{"compound": "the aqueous half-reaction [NiF4(H2O)2]⁻ + e⁻ ⇌ [NiF4(H2O)2]²⁻", "method": "ωB97M-V/SMD//B3LYP-D4 with no outer waters and a literature proton hydration energy", "remark": "this method missed its lab check; the method's mean absolute error on like measurements is 0.49 V; a species may have a lower form", "standard electrode potential vs SHE [V]": 1.59}
{"compound": "aqueous redox couple [TeOF5(OH)]²⁻/[TeF5(OH)]²⁻, written as [TeOF5(OH)]²⁻ + 2 H⁺ + 2 e⁻ ⇌ [TeF5(OH)]²⁻ + H2O", "method": "r2SCAN-D4/SMD//B3LYP-D4 with 12 explicit outer waters", "remark": "the method's mean absolute error on like measurements is 0.30 V", "standard electrode potential vs SHE [V]": 1.25}
{"compound": "one-electron reduction of [Cu(C4H2O4)(H2O)3] in water, yielding [Cu(C4H2O4)(H2O)2]⁻ plus free H2O", "system": "ligand, in any protonation state: maleate", "method": "r2SCAN-D4/SMD//B3LYP-D4 with no outer waters and a literature proton hydration energy", "remark": "the same calculation in ωB97M-V/SMD missed its lab check; the method's mean absolute error on like measurements is 0.26 V", "standard electrode potential vs SHE [V]": -0.23}
{"compound": "aqueous half-reaction [Cu(NO3)3(H2O)2]⁻ + e⁻ ⇌ [Cu(NO3)3]²⁻ + 2 H2O", "system": "ligand, in any protonation state: nitrate", "method": "LC-ωPBE-D3(BJ)/SMD//B3LYP-D4 with no outer waters and a literature proton hydration energy", "remark": "the same calculation in ωB97M-V/SMD missed its lab check; the method's mean absolute error on like measurements is 0.44 V", "standard electrode potential vs SHE [V]": 0.58}
{"compound": "the aqueous half-reaction [Cu(C10H8N2)(H2O)4]²⁺ + e⁻ ⇌ [Cu(C10H8N2)(H2O)2]⁺ + 2 H2O", "system": "ligand, in any protonation state: 2,2′-bipyridine", "method": "PBE0-D3(BJ)/SMD//B3LYP-D4 with no outer waters and a literature proton hydration energy", "remark": "the same calculation in ωB97M-V/SMD missed its lab check; the method's mean absolute error on like measurements is 0.38 V", "standard electrode potential vs SHE [V]": 0.24}
{"compound": "cathodic half-reaction [Fe(C3H4N2)(H2O)5]³⁺ + e⁻ → [Fe(C3H4N2)(H2O)5]²⁺ in aqueous medium", "system": "ligand, in any protonation state: pyrazole", "method": "r2SCAN-D4/SMD//B3LYP-D4 with no outer waters and a literature proton hydration energy", "remark": "the same calculation in ωB97M-V/SMD missed its lab check; the method's mean absolute error on like measurements is 0.26 V", "standard electrode potential vs SHE [V]": 1.05}
{"compound": "aqueous half-reaction [WOF2(OH)(H2O)2] + H⁺ + e⁻ ⇌ [WF2(OH)2(H2O)2]", "method": "ωB97M-V/C-PCM//B3LYP-D4 with no outer waters", "remark": "the same calculation in ωB97M-V/SMD missed its lab check", "standard electrode potential vs SHE [V]": -0.70}
{"compound": "the aqueous half-reaction [VO2F2]⁻ + H2O + e⁻ ⇌ [VOF2(OH)2]²⁻", "method": "LC-ωPBE-D3(BJ)/SMD//B3LYP-D4 with no outer waters and a literature proton hydration energy", "remark": "the same calculation in ωB97M-V/SMD missed its lab check; the method's mean absolute error on like measurements is 0.44 V", "standard electrode potential vs SHE [V]": -0.22}
{"compound": "2+/1+ couple [Cu(CH5N)(H2O)5]²⁺/[Cu(CH5N)(H2O)3]⁺ in water, with 2 H2O released", "system": "ligand, in any protonation state: methylamine", "method": "PBE0-D3(BJ)/SMD//B3LYP-D4 with no outer waters and a literature proton hydration energy", "remark": "the same calculation in ωB97M-V/SMD missed its lab check; the method's mean absolute error on like measurements is 0.38 V", "standard electrode potential vs SHE [V]": 0.47}
{"compound": "aqueous redox couple [TeO2F3(OH)]²⁻/[TeOF3(OH)]²⁻, written as [TeO2F3(OH)]²⁻ + 2 H⁺ + 2 e⁻ ⇌ [TeOF3(OH)]²⁻ + H2O", "method": "r2SCAN-D4/SMD//B3LYP-D4 with no outer waters", "remark": "the same calculation in ωB97M-V/SMD missed its lab check; the method's mean absolute error on like measurements is 0.26 V", "standard electrode potential vs SHE [V]": 0.89}
{"compound": "[WO2Cl2(H2O)2]/[WOCl2(OH)2(H2O)]⁻ redox pair in water", "method": "PBE0-D3(BJ)/SMD//B3LYP-D4 with no outer waters and a literature proton hydration energy", "remark": "the same calculation in ωB97M-V/SMD missed its lab check; the method's mean absolute error on like measurements is 0.38 V", "standard electrode potential vs SHE [V]": -0.08}
{"compound": "the aqueous half-reaction [TiCl3(OH)(H2O)2] + H⁺ + e⁻ ⇌ [TiCl3(H2O)3]", "method": "r2SCAN-D4/SMD//B3LYP-D4 with 12 explicit outer waters", "remark": "the method's mean absolute error on like measurements is 0.30 V", "standard electrode potential vs SHE [V]": -0.37}